Crystal; Space group; System; Theory; Remark; Δρ⊥/ρ0 (orbital, averaged over three axes, Bλ = 100 T·nm) [%]; Δρ⊥/ρ0 (orbital, averaged over three axes, Bλ = 1000 T·nm) [%]; Orbital magnetoresistance with field parallel to current (average of three axes, B times mean free path = 100 T nm) [%]; Orbital magnetoresistance with field parallel to current (average of three axes, B times mean free path = 1000 T nm) [%]
cubic TlHg3; Pm-3m, no. 221; r²SCAN geometry; PBEsol + Boltzmann transport with a constant mean free path; not checked against measurements; 1.7; 30; 1.4; 17